Calculations on Ga2TeS in Fmmm (at 1.5 GPa) with hybrid DFT (HSE06) yield a theoretical VBM–CBM gap of 0.16 eV. Calculations on NaBiO₂ in R3̄m (+4.5% biaxial strain in the (10-10) plane, other dimensions held) with SevenNet-0+D3(BJ) (machine-learned potential) yield an energy relative to the unstrained structure of 25.84 meV per atom and a mean in-plane stress (negative in compression) of 5.653 GPa. Calculations on a 2D form of WSSe with r²SCAN+rVV10 (remark: doubtful) yield a conduction band minimum below the vacuum level of 3.91 eV. With DFT (PBE), we obtain for wurtzite AlSb (remark: doubtful) a mean high-frequency relative permittivity of 11.80. When AlSb (F-43m) is measured, the electronic permittivity is 10 (300 K).